Computed values

Task: estimate the r2SCAN result for the S_I defect (site 1 of 2) in rhombohedral ordered Rb0.5K0.5PbI3 (space group R3, #146) (1/18 substitution).
Answer: theoretical widest gap in the density of states around EF 2.095 eV and theoretical occupied-unoccupied gap 0.000 eV

Task: estimate the DD-RSH-CAM result for rhombohedral Al1 C2 O6 Rb1 (space group R-3, #148).
Answer: theoretical widest gap in the density of states around EF 10.11 eV and theoretical occupied-unoccupied gap 10.11 eV